Within r2SCAN+rVV10, an In atom (bonded to N and 2 C) of gaseous (bis(trimethylsilyl)amido)diethylindium (InEt2(hmds)) (isolated, in vacuum) is found to have an In–N bond length of 2.12 Å and an In–C bond length of 2.17 Å.